Within r2SCAN meta-GGA, an Al-on-Sn substitution in CaPb$_{2}$SnTe$_{4}$ (P2/m, No. 10) (1 in 4) is found to have a lattice parameter a of 7.896 Å, a lattice parameter b of 4.533 Å, a lattice constant c of 7.892 Å, an average bond length at the dopant site (6 nearest neighbors) of 3.010 Å and a change in average atomic volume of -1.474 %.
Within r2SCAN meta-GGA, a (001) slab of Hägg carbide (C$_{2}$Fe$_{5}$) (9.7 Å film) (remark: doubtful) is found to have a work function of 4.3 eV.
As substituting for Si (3-fold site) in Hf3Ni2Si4 (C2/m) (1 in 12) was studied in r2SCAN meta-GGA, where its density of electronic states g(E) within roughly 0.4 eV on either side of the Fermi level equals 0.363 states/eV per atom.
Hf3S5Se (Cm) was studied in HSE06+D3, where its lattice parameter a equals 13.72 Å, its lattice parameter b equals 3.636 Å, its lattice constant c equals 8.770 Å, its density equals 6.143 g cm⁻³, its average nearest-neighbor distance ⟨d$_{NN}$⟩ equals 2.538 Å and its angle β between the conventional lattice vectors a and c equals 106.8 deg.
Within HSE06 hybrid DFT, C$_{2}$Cr$_{2}$MoNb (P4mm, No. 99) is found to have a density of electronic states g(E) within roughly 0.4 eV on either side of the Fermi level of 0.479 states/eV per atom.
Within PET-OMAD-S (machine-learned potential), a (100) slab of C$_{6}$TiZr$_{5}$ (C2/m, No. 12) (13.8 Å film) is found to have a surface formation energy of 1.7 J/m².
Within DFT (PBEsol), a free-standing 2D crystal of silicon monotelluride (SiTe) is found to have a VBM depth below vacuum of 4.5 eV.
Within vdW-DF3-opt1, a (110) slab of CuNi$_{2}$Ti (P4/mmm, No. 123) (6.4 Å film) (remark: doubtful: it includes the strain energy of another functional's geometry) is found to have a surface formation energy of 2.0 J/m².